compound & symmetry & system & theory & remark & result \\
\hline
TiTaAlC & P-6m2 & - & r2SCAN+SOC & - & near-Fermi-level density of states (DOS, window half-width ≈ 0.4 eV) 0.320 states/eV per atom \\
AlFe$_{3}$Ge & R$\bar{3}$m, #166 & (10$\bar{1}$1) facet, film thickness 4.2 Å & PBEsol & - & average nearest-neighbor distance ⟨d$_{NN}$⟩ 2.377 Å; geometric slab thickness excluding atomic radii 3.316 Å; smallest interatomic separation 2.336 Å \\
C$_{4}$MoSi$_{2}$Ta & P3m1, #156 & $\mathrm{Nb_{Ta}}$ defect, on 1 of 4 sublattice sites & PBEsol & - & cell parameter a 3.132 Å; unit-cell edge length c 11.02 Å; average bond length at the dopant site (4 nearest neighbors) 2.086 Å; relative change in volume per atom -0.064 % \\
PtNiCu3 & Imm2 & (010) surface, 7.0 Å film & r2SCAN & - & surface energy 1.93 J/m2 \\
ordered K$_{0.5}$Na$_{0.5}$RuO$_{3}$ & C2/c, #15 & - & r2SCAN & not the ground state; doubtful & directionally averaged hole effective mass (harmonic mean) 4.018 mₑ \\
ordered Ga$_{0.5}$Al$_{0.5}$As$_{0.5}$Sb$_{0.5}$ & Cm, #8 & (010) facet, film thickness 10.6 Å & r2SCAN+D3(BJ) & - & work function Φ 4.45 eV \\
Hg$_{2}$Nb$_{3}$ & I4/mmm, #139 & - & PBEsol & - & Debye temperature from elastic constants 249.9 K \\
phosphonium bromide & P4/nmm, #129 & isolated sheet, 1-layer & HSE06+D3 & - & EA 1.69 eV \\
trinickel carbide & P6$_{3}$22, #182 & $\mathrm{Pd_{Ni}}$ defect, on 1 of 18 sublattice sites & PBEsol & - & near-Fermi-level density of states (DOS, window half-width ≈ 0.4 eV) 0.673 states/eV per atom \\
La2WO6 & P21/c & neutral O vacancy (site 1 of 3), 36-atom cell & HSE06 & - & maximum atomic displacement in the host lattice 0.320 Å \\
RuIr2Si2 & P-3m1 & - & r2SCAN+SOC & - & near-Fermi-level density of states (DOS, window half-width ≈ 0.2 eV) 0.530 states/eV per atom \\
Cu$_{5}$Sn & R32, #155 & - & r2SCAN+SOC & - & V/N 13.1 Å³/atom \\
GeSi15 & Pmm2 & neutral Si interstitial, 32-atom cell, Si-rich & PET-OMat-S (machine-learned potential) & - & energy of formation 3.61 eV \\
Ir$_{5}$ScTi$_{4}$ & P4/mmm, #123 & (110) facet, film thickness 6.2 Å & PBEsol & - & work function Φ 4.39 eV \\
Fr$_{2}$MgSe$_{2}$ & Ibam, #72 & - & PBEsol & - & ΔE$_{f}$ -1.20 eV atom⁻¹ \\
nickel(II) metavanadate & C2/c, #15 & - & PBEsol+DMFT & - & largest persistent d-electron local moment in the paramagnet 1.844 μB; maximum equal-time d-shell moment 1.893 μB \\
TaNb2Si6 & C222 & (001) surface, 19.7 Å film & r2SCAN & - & average nearest-neighbor distance ⟨d$_{NN}$⟩ 2.569 Å; geometric slab thickness excluding atomic radii 17.60 Å; smallest interatomic separation 2.536 Å \\
NaP$_{2}$S$_{6}$Sc & Fdd2, #43 & $\mathrm{Bi_{S}}$ defect (site 2 of 3), on 1 of 24 sublattice sites & PET-OMat-S (machine-learned potential) & - & substitution energy E$_{sub}$ 2.61 eV \\
Au$_{3}$Lu$_{3}$Sb$_{4}$ & I$\bar{4}$3d, #220 & $\mathrm{As_{Sb}}$ defect, on 1 of 16 sublattice sites & r2SCAN+D4 & - & calculated width of the largest electronic gap close to E$_{F}$ 0.805 eV; calculated energy gap between occupied and unoccupied states 0.805 eV \\
BaMnP2Se8 & P-3 & (10-10) surface, 10.5 Å film & HISS & - & EA 5.76 eV \\
AuGa$_{5}$Te$_{8}$ & P$\bar{4}$2m, #111 & - & PBEsol & - & Voigt–Reuss–Hill shear modulus 18.15 GPa; Hill Young's modulus E$_{H}$ 46.40 GPa; single-crystal elastic constant C11 52.89 GPa; single-crystal elastic constant C12 31.15 GPa \\
BrCl$_{3}$PdTl$_{2}$ & Amm2, #38 & $\mathrm{Cd_{Tl}}$ defect, on 1 of 8 sublattice sites & HSE06 & - & calculated width of the largest electronic gap close to E$_{F}$ 2.130 eV; calculated energy gap between occupied and unoccupied states 0.000 eV \\
Al$_{7}$Cr & Fm$\bar{3}$m, #225 & $\mathrm{V_{Cr}}^{0}$ defect, Al-rich case, periodic cell with 32 atoms & revTPSS & doubtful: it includes the strain energy of another functional's geometry & energy of formation 0.50 eV \\
AgCa$_{3}$Mg$_{2}$ & P4/mmm, #123 & $\mathrm{Mg_{Ag}}^{0}$ defect, 24-atom supercell, elemental reference states & LDA & doubtful: it includes the strain energy of another functional's geometry & energy of formation 0.38 eV \\